formula, case, functional, remark, result
"XeF2 adsorption on NH2- and H-covered Si(100)-2×1, one NH2 and one H per dimer, all NH2 on the same side of the row", "coverage 0.85 per nm², intact", r²SCAN+rVV10, "at best metastable, as a reacted form is lower in r2SCAN+rVV10", smallest H-acceptor separation among surface-donated N-H···F hydrogen bonds 2.15 Å; largest change in xenon-fluorine bond length on adsorption 0.013 Å
"Ti(NMe2)4 adsorbed on hydroxylated rutile SnO2(110), with 4.7 terminal OH and 4.7 bridging OH per nm²", "coverage 0.78 per nm², intact", r²SCAN+rVV10, "the gap nearly closes, so it's sensitive to the cell and method; at best metastable, as a reacted form is lower in r2SCAN+rVV10", smallest H-acceptor separation among surface-donated O-H···N hydrogen bonds 1.93 Å; largest change in titanium-nitrogen bond length on adsorption 0.028 Å; largest change in carbon-nitrogen bond length on adsorption 0.015 Å
acetic acid adsorbed on β-Si3N4(10-10) with 4.5 NH2 and 4.5 NH per nm², "coverage 0.76 per nm², intact", r²SCAN+rVV10, -, "shortest hydrogen bond donated by the adsorbate's O-H group, H···N distance 1.51 Å; largest change in oxygen-hydrogen bond length on adsorption 0.109 Å; largest change in carbon-oxygen bond length on adsorption -0.041 Å; largest change in carbon-hydrogen bond length on adsorption -0.004 Å"